Computed values

La$_{5}$Ag$_{4}$Zn [P4/mmm]; r2SCAN; volume-normalized absorption cross section of a small nanosphere in water (400–700 nm): 26 μm²/μm³; volume-normalized absorption cross section of a small nanosphere in water (700–1350 nm): 6.8 μm²/μm³
Zr$_{6}$RuAl$_{2}$ [P$\bar{6}$2m]; r2SCAN; bare conduction-electron plasma energy E$_{p}$: 3.51 eV; minimum unscreened plasma energy over polarizations: 2.24 eV; lowest volume plasmon energy E$_{p}$: 15.62 eV; opaque-surface solar absorptance α$_{sol}$: 42 %; fraction of daylight transmitted by a 10-nm-thick film: 22 %; width of the hyperbolic frequency range: 0.00 eV
Li$_{2}$PuAu$_{2}$Sb$_{2}$ [R$\bar{3}$m]; r2SCAN; volume per atom: 21 Å³/atom
Tl$_{3}$LaNd$_{2}$Te$_{6}$ [C2/m]; r2SCAN+rVV10; hole effective mass m$_{h}$* normal to the (001) plane: 0.21 mₑ; m$_{h}$* along a: 0.27 mₑ; b-axis hole mass m$_{h}$,b: 0.27 mₑ
Zn3GaB6PO12 [R3m]; r2SCAN; occupation n_3d per Zn atom: 9.9; normalized first moment of the occupied Zn 3d projected density of states about the VBM: -4.80 eV; occupation n_4s per Ga atom: 0.7; normalized first moment of the occupied Ga 4s projected density of states about the VBM: -6.49 eV; occupation n_4p per Ga atom: 1.0; normalized first moment of the occupied Ga 4p projected density of states about the VBM: -4.76 eV
La$_{2}$Co$_{2}$Zn$_{3}$ [C2/m]; r2SCAN; single-crystal elastic constant C11: 89.1 GPa; single-crystal elastic constant C12: 32.8 GPa; single-crystal elastic constant C13: 59.1 GPa; single-crystal elastic constant C22: 122 GPa; single-crystal elastic constant C23: 42.6 GPa; single-crystal elastic constant C33: 126 GPa
La$_{3}$ThPa$_{2}$N$_{6}$ [C2/m]; r2SCAN; Im ε$_{inter}$ at ħω = 3 eV: 2.8; Im ε$_{inter}$ at ħω = 5 eV: 6.6
LaCuAsO [P4/nmm]; r2SCAN; Im ε$_{inter}$ at ħω = 3 eV: 6.4; Im ε$_{inter}$ at ħω = 5 eV: 6.1
Cm$_{2}$Se$_{2}$S [Cmcm]; r2SCAN+rVV10; normalized first moment of the occupied S 3p projected density of states about the VBM: -3.02 eV
Y$_{2}$RuIrZn [Imm2]; r2SCAN; EFG V$_{zz}$ (Zn): 9.87 ×10²¹ V/m²; Zn-site field-gradient asymmetry parameter: 0.47; magnitude of C$_{Q}$(Zn): 29.1 MHz; Zn NQR frequency ν$_{NQR}$ (highest line): 8.39 MHz
Y2Rh3IrSi4 [P-4m2]; r2SCAN; occupation n_3p per Si atom: 2.8; occupied Si 3p band centre relative to E$_{F}$: -3.95 eV
Ni$_{3}$VTe$_{4}$ [P$\bar{4}$3m]; r2SCAN; N(E$_{F}$): 0.50 per eV per atom